Computed values

Compound	Symmetry	System	Functional	Specific surface energy [J m⁻²]
α-cristobalite-like CO2	P41212	(001) surface, 7.1 Å film	DFT-r2SCAN	-0.5